Computed values

Calculations on Be2HgZnSe4 (space group Cm) with SevenNet-l3i5 (machine-learned potential) yield a lowest Γ-point phonon frequency excluding acoustic modes (imaginary reported as negative) of 31.55 cm^-1.